DFT (PBEsol) predicts that tetragonal MgCs₂Br₄ (I4/mmm, #139) has a hole mass (harmonic mean over directions) of 1.489 m_e, a shear modulus (Hill average) of 7.40 GPa, a Young's modulus (Hill average) of 19.45 GPa, an elastic constant C11 of 33.92 GPa and an elastic constant C12 of 8.66 GPa. r2SCAN+rVV10 gives a neutral Sn-on-Se antisite defect (Sn_Se) (site 5 of 5) in trigonal Sn₂Zr₂S₃Se₅ (P3m1, #156) (36-atom supercell) (remark: doubtful: the moment doesn't fit the electron count, so bands are partly filled on this k-mesh) a net spin moment of the cell of 2.125 μB and a largest spin moment on one atom of 0.717 μB. hybrid DFT (HSE06) gives the (100) surface plane of tetragonal molybdenum digermanide (film 4.9 angstroms in thickness) a calculated band gap of 0.00 eV. Experiment gives bulk MoGe2 (phase not stated) a band gap of 0 eV (metallic, no gap). DFT (r2SCAN) predicts that a Mn-on-Co substitution (Mn_Co) in tetragonal Al₃Co₂ (I4/mmm, #139) (sublattice concentration 1/10) has a substitution energy of 0.89 eV. HISS+SOC gives a Sn-on-C substitution (Sn_C) in orthorhombic Si₂CN₄ (Aea2, #41) (sublattice concentration 1/4) a calculated widest gap near the Fermi level of 3.910 eV and a calculated gap between filled and empty levels of 3.910 eV. DFT (r2SCAN) predicts that a Cr-on-Pb substitution (Cr_Pb) (6-fold site) in minium (lead tetroxide) (sublattice concentration 1/12) has a net spin moment of the cell of 2 μB and a largest spin moment on one atom of 1.839 μB. HSE12 gives the (100) surface plane of tetragonal In₂CuAsTe₂ (I-4m2, #119) (film 8.7 angstroms in thickness) a calculated smallest direct gap of 1.109 eV. DFT (r2SCAN) predicts that the (11-20) surface plane of hexagonal HfBaAs₂ (P6₃/mmc, #194) (film 8.0 angstroms in thickness) has an ionization energy of 3.38 eV. DFT (PBEsol) predicts that Al4N2AsP (Cc) has a volume of 14.9 Å³/atom. DFT (PBEsol) predicts that an In-on-Zr substitution (In_Zr) in monoclinic zirconium disilicide (C2/c, #15) (sublattice concentration 1/10) has a density of states within about 0.4 eV of the Fermi level of 0.299 states/eV per atom. hybrid DFT (HSE06) predicts that the (100) surface plane of orthorhombic AgW₅ (Cmmm, #65) (film 9.1 angstroms in thickness) has a density of states within about 0.2 eV of the Fermi level of 0.689 states/eV per atom. DFT (PBEsol) predicts that a Si-on-Ru substitution (Si_Ru) in orthorhombic ruthenium diboride (Pmmn, #59) (doped with 12.5% silicon) has a density of states within about 0.4 eV of the Fermi level of 0.262 states/eV per atom.